Computed values

| compound | space group | case | method | result |
|---|---|---|---|---|
| CuAl₂ | I4/mcm, tetragonal | Rh randomly substituted for Cu, 2.9 defects per 100 lattice sites, i.e. 9% of the Cu sublattice | PBEsol | typical dNN(Rh–Rh) 4.71 Å; typical distance d(Rh–Cu) to the closest Cu atom 2.50 Å; typical distance d(Rh–Al) to the closest Al atom 2.53 Å; typical dNN(Cu–Cu) 2.41 Å; typical distance d(Cu–Al) to the closest Al atom 2.54 Å; typical dNN(Al–Al) 2.71 Å |
| Ru | P63/mmc | randomly placed Rh atoms on Ru sites, 25.0 per 100 lattice sites | PBEsol | typical dNN(Rh–Rh) 2.64 Å; typical distance d(Rh–Ru) to the closest Ru atom 2.62 Å; typical dNN(Ru–Ru) 2.61 Å |